Simulation summary

| compound | symmetry | system | theory | mean atomic volume [Å³ per atom] |
|---|---|---|---|---|
| B2GaP3 | P3m1 | at 16 gigapascals | SevenNet-0 (machine-learned potential) | 12.7 |